Simulation summary

| Compound | Symmetry | Case | Theory | Remark | Result |
|---|---|---|---|---|---|
| monoclinic gold cobalt sulfide (AuCoS2) | P2/c | Ag_Au, substitution level 1/8 | r2SCAN+SOC | doubtful: it includes the strain energy of another functional's geometry | substitution energy -0.12 eV |
| Co3PtAl4 | R3 | - | PET-OMat-S (machine-learned potential) | - | transverse speed of sound in a polycrystal 3.032 km/s; elastic Debye temperature 430.8 K |
| KNaCdSnS4 | I-4 | - | sX-LDA | - | electron effective mass 0.28 m_e |
| rhombohedral ordered Cs0.8K0.2H(11-20) surface | R-3m | 4.3 Å thick film | N12-SX | - | ionization potential 3.60 eV |
| hexagonal RbAmCO5 | P63/mmc | - | PBEsol+U | - | largest spin moment on one atom 3.429 μB |
| cubic Ta | Im-3m | Hf_Ta, substitution level 1/32 | r2SCAN+SOC | doubtful: it includes the strain energy of another functional's geometry | substitution energy 0.44 eV |
| monoclinic lead tin sulfide (Pb3SnS4) | Pm | - | DFT (LDA) | - | theoretical gap between filled and empty levels 0.000 eV |
| orthorhombic silver copper aluminum selenide (AgCuAl2Se4) | Amm2 | - | PET-MAD-S 1.6 (machine-learned potential) | - | bulk modulus 62 GPa |
| hexagonal zirconium iron antimonide (ZrFeSb) | P63mc | (11-20) face, 6.5 Å thick film | hybrid DFT (HSE06) | doubtful | work function 3.87 eV |
| Nb2Rh9Zn | P4/mmm | - | TPSS | doubtful: it includes the strain energy of another functional's geometry | formation energy -0.39 eV/atom |
| Zr3Co2PdAl3 | P31m | - | hybrid DFT (HSE06) | - | density of states within about 0.4 eV of the Fermi level 0.382 states/eV per atom |
| tetragonal hafnium cobalt germanide (HfCo4Ge6) | I-42m | Zn_Ge (site 1 of 2), substitution level 1/18 | hybrid DFT (HSE06) | - | density of states within about 0.4 eV of the Fermi level 0.347 states/eV per atom |
| tetragonal ZrCoPt2 intermetallic | I4/mmm | - | DFT (PBEsol) | - | density of states within about 0.2 eV of the Fermi level 0.680 states/eV per atom; mean Fermi velocity 3.104 10⁵ m/s; spin polarisation near the Fermi level -46.02 %; shear modulus (Hill average) 103.3 GPa; Young's modulus (Hill average) 268.9 GPa; elastic constant C11 302.7 GPa |
| CsCl-type ScPt(110) surface | - | 13.8 Å thick film | r2SCAN+SOC | - | work function 3.64 eV |
| tetragonal Ag3CuAl3 intermetallic | I4mm | (110) face, 6.3 Å thick film | HISS | - | work function 4.43 eV |
| orthorhombic potassium silver gold carbide (K4Ag3AuC8) | Fmmm | - | DFT (r2SCAN) | - | theoretical band gap 2.56 eV |